Computed values

Re substituting for Mo (next to 12 Al) in Mo2NiAl5 (P4/mmm) (1 in 8) was studied in MS-B86bl, where its DOS near E$_{F}$ (about ±0.4 eV) equals 0.608 states/eV per atom. Cl$_{2}$GeY$_{2}$ (P$\bar{3}$m1) was studied in DFT-LDA, where its DOS near E$_{F}$ (about ±0.2 eV) equals 0.120 states/eV per atom. Within vdW-DF2, the (010) surface of Cu$_{2}$GeO$_{3}$ (Cc) (t$_{film}$ = 10.6 Å) is found to have a valence band maximum below the vacuum level of 6.21 eV. Within HISS, Ta3Nb4Co6 (R-3m) is found to have a calculated band gap E$_{g}$ of 0.00 eV.